Simulation summary

| Formula | Symmetry | Case | Functional | Result |
|---|---|---|---|---|
| trigonal Zr6N | P-31m, no. 162 | (21-31) slab | r2SCAN+rVV10 | surface energy per unit area 2.08 J m⁻² |
| cubic Sc3Ga5O12 | Ia-3d, no. 230 | - | evGW0 from r2SCAN | minimum direct band gap (evGW0) 6.71 eV |
| cubic PbZn26O27 | F-43m, no. 216 | - | DFT-HSE06 | total magnetic moment per atom 0.00 μB/atom |
| triclinic Ba13Nb14O42 | P-1, no. 2 | - | DFT-HSE06 | maximum local magnetic moment 0.17 μ_B; spontaneous magnetization 0.05 T |
| NaGeSbTe3 | P3m1 | - | DFT-r2SCAN | bulk modulus 34 GPa |
| monoclinic thulium niobate | C2/c, no. 15 | - | the study of doping limits (r2SCAN, against HSE06's band edges) | E_CBM − E_pin for n-type doping 0.51 eV; p-type pinning level E_pin − E_VBM 1.32 eV |
| V2GaC | P63/mmc | (20-21) surface | DFT-r2SCAN | surface energy per unit area 2.24 J m⁻² |
| monoclinic DyFeCo3Ga | P2/m, no. 10 | - | DFT-r2SCAN | G 65 GPa; Young modulus 168 GPa |